Calculated properties

At the r2SCAN+rVV10 + harmonic transition-state theory on rescaled r2SCAN geometries and vibrations level, N migration by the interstitial mechanism in TiC (Fm-3m) (at rest N takes a site of C and pushes that atom out, under 1 bar each of NH3 and H2, as if the solution stayed dilute and no compound formed) (remark: not checked against measurements; the lowest interstitial has a host atom off its site, which may take a high barrier to reach; in the undisturbed crystal it would dissolve less, bind to vacancies much more strongly and perhaps move faster) shows a log10 permeability in atoms/(m·s) at 100 °C of -40.3, a log10 permeability in atoms/(m·s) at 400 °C of -11.8 and a log10 permeability in atoms/(m·s) at 800 °C of 1.7. According to PBEsol + harmonic transition-state theory on rescaled r2SCAN geometries and vibrations, He migration by the interstitial mechanism in TiSi (Pnma) (in the fastest direction, along [010], under 1 bar of He, as if the solution stayed dilute and no compound formed) (remark: not checked against measurements) has a log10 permeability in atoms/(m·s) at 100 °C of -39.1, a log10 permeability in atoms/(m·s) at 400 °C of -14.7 and a log10 permeability in atoms/(m·s) at 800 °C of -3.3. According to r2SCAN + harmonic transition-state theory, diffusion of interstitial O in hexagonal Ta5N6 (P63/mcm) (∥ [001] (fastest axis), P_H2O = P_H2 = 1 bar, dilute behavior assumed, formation of compound phases excluded) (remark: not checked against measurements; the real crystal is probably full of vacancies, unlike this ideal one; a lower path may have been missed) has a log10 permeability in atoms/(m·s) at 100 °C of -46.8, a log10 permeability in atoms/(m·s) at 400 °C of -16.9 and a log10 permeability in atoms/(m·s) at 800 °C of -2.8. According to PBEsol + harmonic transition-state theory on rescaled RPBE geometries and vibrations, diffusion of interstitial P in hexagonal Co (P63/mmc) (ferromagnetic, along the fast axis in the (001) plane, 1 bar P2 gas, hypothetical dilute solution without compound formation) (remark: not checked against measurements) has a log10 permeability in atoms/(m·s) at 100 °C of 2.0, a log10 permeability in atoms/(m·s) at 400 °C of 9.4 and a log10 permeability in atoms/(m·s) at 800 °C of 12.8.